DFT results

Q: What does LAK on r2SCAN geometries give for a Zn atom (bonded to 4 O; 2.70 Å from the defect) at an O vacancy holding one H (charge +1; as H on metal; the missing O was bonded to 1 In, 2 Ga and 1 Zn; nearest metals Ga at 1.7 Å, In at 2.5 Å, Ga at 2.6 Å, Zn at 2.7 Å and Ga at 3.4 Å) in low-density amorphous structure of InGaZnO4 at 5.53 grams per cubic centimetre (remark: such values missed their lab check; a learned potential made the glass)?
A: The quadrupole coupling C_Q of ⁶⁷Zn is -35.2 MHz.